ordered Mg0.4Cd0.4Zn0.2S [R3m, #160] by MACE-MPA-0 (machine-learned potential) -> formation energy from the elements -0.85 eV/atom
ordered Mg0.5Zn0.5MoN2 [P-3m1, #164] by PET-OMat-S (machine-learned potential) -> lowest zone-center optical phonon frequency (negative if imaginary) 57.56 1/cm